Relaxed structures from a DFT study of the aqueous cleavage of the Si-O bond of Si(OSiH3)F2-OSiH3 (a cluster model of SiO2) by acid hydrolysis with H3O⁺; no further explicit waters

They can include metastable forms and fragments. Learned potentials proposed many of the starting structures.

The reactants' complex (2 F, 9 H, 3 O and 3 Si atoms, charge +1, singlet), relaxed in B3LYP-D4 in a continuum of water:
17
pbc="F F F"
F -0.703 1.353 1.702
Si 0.132 0.192 1.006
F 1.542 0.202 1.741
O 0.362 0.604 -0.552
Si 0.058 -0.237 -2.007
O -0.584 -1.21 1.131
Si -1.263 -2.625 1.678
O 1.357 3.022 -0.973
H 0.497 0.684 -3.071
H -1.389 -0.519 -2.075
H 0.852 -1.482 -1.983
H -1.335 -3.549 0.527
H -2.613 -2.316 2.196
H -0.4 -3.175 2.746
H 0.618 3.659 -1.072
H 0.972 2.1 -0.793
H 1.896 3.296 -0.201

The products' complex (2 F, 9 H, 3 O and 3 Si atoms, charge +1, singlet), relaxed in B3LYP-D4 in a continuum of water:
17
pbc="F F F"
F 1.257 -2.339 2.086
Si 1.185 -1.863 0.571
F 1.947 -2.988 -0.253
O 1.85 -0.451 0.355
Si 2.197 1.171 0.286
O -1.468 0.153 -1.07
Si -2.355 1.415 -0.246
O -0.376 -1.794 0.096
H 0.927 1.922 0.391
H 2.857 1.434 -1.01
H 3.094 1.494 1.415
H -3.784 1.164 -0.499
H -1.875 2.675 -0.836
H -1.946 1.199 1.15
H -0.987 -2.545 0.198
H -1.49 0.016 -2.038
H -1.032 -0.663 -0.596

An intermediate (2 F, 9 H, 3 O and 3 Si atoms, charge +1, singlet), relaxed in B3LYP-D4 in a continuum of water:
17
pbc="F F F"
F 1.057 1.807 -1.157
Si 0.847 0.286 -0.71
F 2.13 -0.653 -0.877
O -0.574 -0.202 -0.158
Si -1.981 -1.082 -0.342
O 1.351 0.686 1.015
Si 0.346 0.599 2.442
O 0.401 -0.191 -2.475
H -1.623 -2.505 -0.52
H -2.708 -0.569 -1.524
H -2.76 -0.877 0.895
H -0.033 -0.811 2.623
H 1.254 1.086 3.496
H -0.802 1.49 2.216
H -0.288 0.308 -2.955
H 1.118 -0.373 -3.112
H 2.267 1.002 1.143
